Formula, Symmetry, Method, Result
RbCuI2Br6, P-1, r2SCAN + SOC, magnitude of the valence-band spin splitting 0.00 meV; spin-splitting parameter α of the valence band 0.00 eV Å; energy separation of the spin-split conduction bands 0.00 meV; k-linear conduction-band spin-splitting coefficient 0.00 eV Å
monoclinic GaAgTe2, P21/c, r2SCAN + SOC, magnitude of the valence-band spin splitting 0.00 meV; spin-splitting parameter α of the valence band 0.00 eV Å; energy separation of the spin-split conduction bands 0.00 meV; k-linear conduction-band spin-splitting coefficient 0.00 eV Å
CaMgGeO4, Pnma, r2SCAN + SOC, magnitude of the valence-band spin splitting 0.00 meV; spin-splitting parameter α of the valence band 0.00 eV Å; energy separation of the spin-split conduction bands 0.00 meV; k-linear conduction-band spin-splitting coefficient 0.00 eV Å
rhombohedral Bi2SrSe4, R-3m, r2SCAN + SOC, magnitude of the valence-band spin splitting 0.00 meV; spin-splitting parameter α of the valence band 0.00 eV Å; energy separation of the spin-split conduction bands 0.00 meV; k-linear conduction-band spin-splitting coefficient 0.00 eV Å
rhombohedral In4CdP4S, R3m, r2SCAN + SOC, magnitude of the valence-band spin splitting 0.00 meV; energy separation of the spin-split conduction bands 0.00 meV
orthorhombic MgSr2BaSe4, Cmcm, r2SCAN + SOC, magnitude of the valence-band spin splitting 0.00 meV; spin-splitting parameter α of the valence band 0.00 eV Å; energy separation of the spin-split conduction bands 0.00 meV; k-linear conduction-band spin-splitting coefficient 0.00 eV Å
RbNa6SbO6, R-3m, r2SCAN + SOC, magnitude of the valence-band spin splitting 0.00 meV; spin-splitting parameter α of the valence band 0.00 eV Å; energy separation of the spin-split conduction bands 0.00 meV; k-linear conduction-band spin-splitting coefficient 0.00 eV Å
Ag2Ga2Te3S, C2, r2SCAN + SOC, magnitude of the valence-band spin splitting 18 meV; spin-splitting parameter α of the valence band 0.50 eV Å; energy separation of the spin-split conduction bands 5 meV; k-linear conduction-band spin-splitting coefficient 0.46 eV Å